Computed values

Q: What does r²SCAN on r²SCAN+rVV10 geometries give for a surface Ir atom (bonded to 9 Ir, and to O and Ru of the adsorbate; 0.1 Å above the adsorbate-free surface's top heavy atom) beside reacted RuO4 (split into O3Ru (on Ir) and O (on Ir)) on clean Ir(111) (0.98 nm⁻² coverage) (remark: other products may be lower)?
A: The Bader charge on Ir in the ground state is 0.12 e and the q_Bader(Ir) with the core hole (hole charge included) is -0.04 e.